At the DFT-r2SCAN level, an O atom (bonded to 1 In and 2 Ga; 1.79 Å from the defect) at interstitial H (charge +1; as a hydroxyl; nearest metals Ga at 2.4 Å, Ga at 2.6 Å, In at 2.7 Å, In at 2.8 Å and Ga at 2.9 Å) in amorphous InGaZnO4 cooled from the melt at 270 K/ps (remark: not checked against measurements; a learned potential made the glass; without the cell's charged background, about 0.2 eV higher per unit of positive charge; with the core hole its sign may differ) shows a ΔEB(O 1s, initial state) with respect to the pristine-film O average of 1.17 eV and an initial-state chemical shift of the O 1s XPS binding energy from the same atom's defect-free value of 0.35 eV.